At the ωB97X-D3(BJ) level, the reactant complex of the gas-phase ligand exchange PtH(CH3)(cod) + AlH3 → PtH2(cod) + AlH2(CH3) (singlet; cod: 1,5-cyclooctadiene) shows an entropy relative to the separated reactants at 298 K and 1 bar of -168.1 J/(mol K), a Pt–Al bond length (additional bond between the reactants) of 2.50 angstrom, a Mayer bond order (MBO) of the additional Pt–Al bond linking the reactants of 0.45, a H–Al bond length (additional bond between the reactants) of 1.78 angstrom, a Mayer bond order (MBO) of the additional H–Al bond linking the reactants of 0.48 and a q_Hirshfeld (first reactant fragment) of 0.19 e.
According to ωB97X-D3(BJ), the product complex of the gas-phase protolysis Rh(EtCp)(CO)2 + N2H4 → Rh(NH2NH)(CO)2 + EtCpH (singlet; EtCpH: 1-ethylcyclopentadiene) has an entropy relative to the separated reactants at 298 K and 1 bar of -153.7 J/(mol K) and a q_Hirshfeld (first reactant fragment) of 0.01 e.
According to ωB97X-D3(BJ), the reactant complex for gas-phase abstraction from IrH(PF3)4 by NH2 to give Ir(PF3)4 and NH3 (doublet spin state) has an entropy relative to the separated reactants at 298 K and 1 bar of -97.5 J/(mol K), a q_Hirshfeld (first reactant fragment) of -0.04 e and a sum of atomic spin populations over the first reactant of 0.01.
At the ωB97X-D3(BJ) level, the product complex of the gas-phase abstraction Pt(CH3)2(cod) + O → Pt(cyclo[CH2CH2CHCHCH2CHCHCH])(CH3)2 + OH (triplet; cod: 1,5-cyclooctadiene) shows an entropy relative to the separated reactants at 298 K and 1 bar of -100.1 J/(mol K), a Pt–O bond length (additional bond between the reactants) of 2.17 angstrom, a Mayer bond order (MBO) of the additional Pt–O bond linking the reactants of 0.75, a q_Hirshfeld (first reactant fragment) of 0.41 e and a sum of atomic spin populations over the first reactant of 1.65.